Computed values

SrCu2Si2 (space group Fmmm) was studied in PET-OMAD-S (machine-learned potential), where its stiffness matrix element C44 equals 67.56 GPa, its Poisson's ratio (Voigt–Reuss–Hill average) equals 0.220, its polycrystalline longitudinal sound velocity equals 5.553 km s⁻¹, its polycrystalline shear wave velocity equals 3.327 km s⁻¹ and its θD from elastic constants equals 427.7 K.
Within SevenNet-0 (machine-learned potential), NaIn3Sb2Te2 (space group P-4m2) is found to have a stiffness matrix element C44 of 11.77 GPa, a Poisson's ratio (Voigt–Reuss–Hill average) of 0.330, a polycrystalline longitudinal sound velocity of 2.943 km s⁻¹, a polycrystalline shear wave velocity of 1.481 km s⁻¹ and a θD from elastic constants of 146.6 K.
PdSi (space group P4/nmm) was studied in PET-OMAD-S (machine-learned potential), where its stiffness matrix element C44 equals 65.79 GPa and its Poisson's ratio (Voigt–Reuss–Hill average) equals 0.370.
Within MACE-MPA-0+D3(BJ) (machine-learned potential), LiBiOSe (space group P4/nmm) is found to have a stiffness matrix element C44 of 30.16 GPa, a Poisson's ratio (Voigt–Reuss–Hill average) of 0.288, a polycrystalline longitudinal sound velocity of 4.003 km s⁻¹, a polycrystalline shear wave velocity of 2.186 km s⁻¹ and a θD from elastic constants of 280.3 K.
ordered Mg0.5Zn0.5PbAs2 (space group I-4) was studied in PBEsol, where its stiffness matrix element C44 equals 28.38 GPa, its Poisson's ratio (Voigt–Reuss–Hill average) equals 0.317, its polycrystalline longitudinal sound velocity equals 3.583 km s⁻¹, its polycrystalline shear wave velocity equals 1.854 km s⁻¹ and its θD from elastic constants equals 204.4 K.
Within PBEsol, Ga2AlB2As5 (space group R3m) is found to have a stiffness matrix element C44 of 45.85 GPa, a Poisson's ratio (Voigt–Reuss–Hill average) of 0.241, an empirically estimated Vickers hardness of 8.161 GPa, a polycrystalline longitudinal sound velocity of 5.660 km s⁻¹, a polycrystalline shear wave velocity of 3.307 km s⁻¹ and a θD from elastic constants of 409.9 K.
Within PBEsol, Cs2RuZnC6N6 (space group Fm-3m) is found to have a stiffness matrix element C44 of 1.95 GPa and a Poisson's ratio (Voigt–Reuss–Hill average) of 0.436.
half-Heusler TaCoSn was studied in PBEsol, where its stiffness matrix element C44 equals 81.14 GPa, its Poisson's ratio (Voigt–Reuss–Hill average) equals 0.282, its polycrystalline longitudinal sound velocity equals 5.120 km s⁻¹, its polycrystalline shear wave velocity equals 2.821 km s⁻¹ and its θD from elastic constants equals 363.8 K.